The reaction O-H* + Hf(MeCp)2Me(OMe) → O-Hf(MeCp)2Me* + MeOH (Hf(MeCp)2Me(OMe) = methoxo(methyl)bis(methylcyclopentadienyl)hafnium) at a full inhibitor layer of acetic acid (bound by AcOH + OH* → C2H3O2* + H2O; 3.4 per nm²), less one molecule per cell, on amorphous SiO2 with 4.1 OH per nm² (1.45 nm² cell) was studied in r2SCAN+rVV10 (remark: not checked against measurements; one patch of a glass that a learned potential made; the slab has a lower form), where its apparent barrier (transition state vs. separated reactants) equals -0.12 eV, its barrier height measured from the adsorbed state equals 0.95 eV, its inhibitor-induced shift in transition-state energy (inhibited minus uninhibited surface, each at its best site) equals 0.69 eV, its reaction energy before product desorption, relative to the separated reactants equals -0.37 eV and its net reaction energy with reactants and products at infinite separation equals -0.46 eV.
The reaction [C2H5O]* + Ru(dmbd)(CO)3 → [C2H5O]Ru(dmbd)(CO)2* + CO (Ru(dmbd)(CO)3 = tricarbonyl(2,3-dimethylbutadiene)ruthenium) at a full inhibitor layer of ethanol (bound by EtOH → C2H5O* + ½ H2; 5.7 per nm²), less one molecule per cell, on bare Ru(0001) slab (1.57 nm² of surface per supercell) was studied in rev-vdW-DF2//r2SCAN+rVV10 (remark: not checked against measurements; the top may be a constrained point on the way into the layer), where its apparent barrier (transition state vs. separated reactants) equals 1.01 eV.